Calculated properties

Q: What does r2SCAN give for trigonal InPbCsCl6 [P312] (uniaxial [11-20] strain of -0.8%) (remark: without LO-TO splitting)?
A: The highest Γ-point phonon frequency is 262 cm⁻¹.

Task: estimate the rVV10 result for monoclinic Lu2YF3Br6 [C2/m] (uniaxial [001] strain of -0.5%) (remark: without LO-TO splitting).
Answer: highest Γ-point phonon frequency 509 cm⁻¹

Q: What does r2SCAN give for tetragonal HfBa2O4 [I4/mmm] (cell parameters taken from Ba2GeO4) (remark: without LO-TO splitting)?
A: The highest Γ-point phonon frequency is 693 cm⁻¹.

Task: estimate the PBEsol result for NiAuBi3 [P21/m] (+2.25% shear strain between [010] and [001]) (remark: without LO-TO splitting).
Answer: highest Γ-point phonon frequency 213 cm⁻¹

Q: What does PBEsol give for monoclinic Hg3NBr3 [Pm] (remark: without LO-TO splitting)?
A: The highest Γ-point phonon frequency is 516 cm⁻¹.

Q: What does PBEsol give for trigonal silver aluminium selenide [P3m1] (uniaxial [1-100] strain of -1.5%) (remark: without LO-TO splitting)?
A: The highest Γ-point phonon frequency is 365 cm⁻¹.

Q: What does PET-OMAD-S (machine-learned potential) give for trigonal Cu2MgSrGe2 [P-3m1] (remark: without LO-TO splitting)?
A: The highest Γ-point phonon frequency is 263 cm⁻¹.

Q: What does PBEsol give for trigonal Al5GaPAs5 [P3m1] (biaxially strained by -2.4% in the (0001) plane) (remark: without LO-TO splitting)?
A: The highest Γ-point phonon frequency is 445 cm⁻¹.